Computed values

PBEsol ΔSCF on r²SCAN+rVV10 geometries predicts that a surface Ti atom (bonded to 3 N, and to 2 F of the adsorbate; 0.9 Å above the adsorbate-free surface's top heavy atom) beside reacted SF6 (split into F4S (with no bond to the surface) and 2 × F (on Ti)) on fully NH-covered TiN(111), with NH on the N sites that continue the bulk lattice (coverage 1.08 per nm²) (remark: its lab check passed, but had no case like this; an idealized termination; its calibration, in a metal, may not carry over; other products may be lower) has a core-level Ti 2p3/2 binding energy (from the Fermi level, calibrated to one measured line) of 455.98 eV.